Computed values

Fe$_{2}$YGe$_{2}$ in I4/mmm, (101) surface plane, terminated by a half-occupied layer of Y, with Fe beneath / r2SCAN / work function 2.80 eV
Ag$_{5}$SiO$_{4}$ in Pnnm, (100) surface plane, terminated by 2 Ag, with Ag$_{2}$O beneath, from the bulk band edges / HSE06 / electron affinity 4.42 eV
L21 SnCuRh$_{2}$, (110) surface plane, SnCuRh2-terminated, with SnCuRh2 beneath / r2SCAN / outer atoms move out from slab middle (Rh) -0.10 Å / outer atoms move out from slab middle (Cu) 0.00 Å / outer atoms move out from slab middle (Sn) 0.11 Å
tungstic oxide (WO$_{3}$) in Pm$\bar{3}$m, (100) surface plane, terminated by a half-occupied layer of O, with WO$_{2}$ beneath / r2SCAN / empty surface states below conduction bottom 0.54 eV / tensile surface stress averaged over directions 4.4 N/m